DFT results

According to MACE-MPA-0 (machine-learned potential), hexagonal CaCdAsBr (P-6m2) has an average volume per atom of 31.2 A^3/atom. At the PET-MAD-S 1.6+D3(BJ) (machine-learned potential) level, hexagonal WMo3Se8 (P-6m2) (under uniaxial strain of -0.5% in the [1-100] direction) shows an average volume per atom of 20.7 A^3/atom.